DFT results

A (11-20) slab of rhombohedral Mo2Ru5 [R-3m] (5.4 Å slab) was studied in r²SCAN, where its E_surf equals 2.76 J m⁻².

A (100) slab of tetragonal BaNiRuGe2 [I-4m2] (6.1 Å slab) was studied in SevenNet-l3i5 (machine-learned potential), where its E_surf equals 0.86 J m⁻².